[r2SCAN] Pd11Ag24Po (space group Cm), dilute Po dopant (remark: with the Po on Ag): heat of solution of the dopant = 0.39 eV, heat of solution of the dopant at saturation = 0.87 eV, change of volume by one atom of the dopant = 12.0 Å³, binding energy of the dopant with a vacancy = 0.35 eV
[r2SCAN] Ta11TcGe24 (space group Pmmm), dilute Tc dopant: heat of solution of the dopant = -0.53 eV, heat of solution of the dopant at saturation = 0.07 eV, change of volume by one atom of the dopant = -4.9 Å³, binding energy of the dopant with a vacancy = 0.39 eV
[r2SCAN] Zr35Te (space group P-6m2), dilute Te dopant: heat of solution of the dopant = -1.24 eV, heat of solution of the dopant at saturation = 1.07 eV, change of volume by one atom of the dopant = -4.6 Å³, binding energy of the dopant with a vacancy = 0.44 eV
[r2SCAN] Y16AlSi11 (space group P-4), dilute Al dopant: heat of solution of the dopant = 0.19 eV, heat of solution of the dopant at saturation = 0.91 eV, change of volume by one atom of the dopant = 5.3 Å³
[r2SCAN] Hf15SnGe16 (space group Cm), dilute Sn dopant (remark: with the Sn on Ge): heat of solution of the dopant = 1.19 eV, heat of solution of the dopant at saturation = 1.19 eV, change of volume by one atom of the dopant = 8.5 Å³, binding energy of the dopant with a vacancy = 0.55 eV
[LDA] LaAg35 (space group P-6m2), dilute La dopant: heat of solution of the dopant = 0.02 eV, heat of solution of the dopant at saturation = 1.20 eV, change of volume by one atom of the dopant = 16.6 Å³
[r2SCAN] WRu15Si16 (space group Fm-3m), dilute W dopant: heat of solution of the dopant = 0.82 eV, heat of solution of the dopant at saturation = 0.82 eV, change of volume by one atom of the dopant = 2.4 Å³
[r2SCAN] Cu24PbGe7 (space group Imm2), dilute Pb dopant: heat of solution of the dopant = 1.21 eV, heat of solution of the dopant at saturation = 1.21 eV, change of volume by one atom of the dopant = 10.9 Å³, binding energy of the dopant with a vacancy = 0.28 eV